| compound | symmetry | case | functional | result |
|---|---|---|---|---|
| intermetallic W$_{3}$Mo$_{2}$ | I4/mmm, #139 | - | r²SCAN | theoretical band gap 0.0 eV |
| magnesium cadmium sulfide (MgCd$_{2}$S$_{3}$) | P6$_{3}$mc, #186 | mercury-for-cadmium substitution (site 2 of 2), site fraction 1/12 | r²SCAN | unit-cell edge length a 4.118 Å; c lattice constant 20.05 Å; average distance from the dopant site to its 4 nearest neighbors 2.563 Å; per-atom volume change ΔV/V$_{0}$ 0.146 % |
| ε-InSe | - | neutral indium interstitial, 32-atom supercell at +2% equibiaxial strain parallel to (0001), Se-rich growth conditions | PBE+D3(BJ) | E$_{f}$ 2.4 eV |
| CdPbSeTe | R3m, #160 | bromine-for-tellurium substitution, site fraction 1/7 | PET-OMAD-S (machine-learned potential) | energy of substitution -1.0 eV |